First-principles data

crystal  system  method  remark  A_iso(⁴⁷Ti) [MHz]  ⁴⁷Ti anisotropic hyperfine coupling b (A∥ = a + 2b) [MHz]  CQ(⁴⁷Ti) [MHz]  atomic spin population (Voronoi partitioning) [electrons]
anatase titanium dioxide  nitrogen–hydrogen complex (N_O–H_i), charge +1, spin 1/2, about Cs symmetry, nucleus: Ti with 5 O at 1.87 to 1.99 Å and 1 N at 2.07 Å, 2.07 Å from the atom with the most spin, mean of 2 alike  DD-PBE0 on HSE06 geometries  this charge is never the stable one  2.66  0.20  -19.3  -0.023